{"compound": "Cu4 Ga8 Y1", "space_group": "C2/m", "system": "neutral gallium monovacancy (V_Ga) (site 3 of 4), 26-atom host supercell, chemical potentials taken from the elemental phases", "method": "HSE06", "remark": "doubtful: it includes the strain energy of another functional's geometry", "ΔEf [eV]": -0.01}
{"compound": "Al2 Ni1 Ru2 Ti1", "space_group": "P4mm", "system": "molybdenum-for-titanium substitution (Mo_Ti), 1 of 4 replaced", "method": "SevenNet-l3i5 (machine-learned potential)", "substitutional energy [eV]": 0.93}
{"compound": "Bi2 Se2 Te1", "system": "two-dimensional crystal", "method": "sX-LDA", "calculated largest spacing between adjacent energy levels near the Fermi level [eV]": 1.178, "calculated highest occupied to lowest unoccupied eigenvalue gap [eV]": 1.178}
{"compound": "N1 Ti3", "space_group": "R3̄c", "system": "vanadium-for-titanium substitution, 1 of 24 replaced", "method": "r²SCAN+SOC", "remark": "doubtful: it includes the strain energy of another functional's geometry", "substitutional energy [eV]": 0.45}